formula	space group	case	method	remark	result
hafnium(IV) oxide (HfO2)	Pca21, orthorhombic	nitrogen-on-oxygen substitution, O site with 3 Hf ligands, mean bond length 2.10 Å, net spin moment 1 μB when the charge is 0 and 0 μB when it is -1, metastable geometry at charge -1	HSE06	such values missed their lab check	emission linewidth at 0 K for electron capture by the 0 charge state 0.53 eV; PL FWHM (0 K, hole capture, initial charge -1) 0.53 eV
elemental silicon (Si)	-	complex of oxygen at an interstitial site and substitutional tellurium, spin state with total moment 1 μB for defect charge +1 and 0 μB for defect charge 0	HISS	depends on the cell's size; such values missed their lab check	emission linewidth at 0 K for electron capture by the +1 charge state 0.04 eV; PL FWHM (0 K, hole capture, initial charge 0) 0.04 eV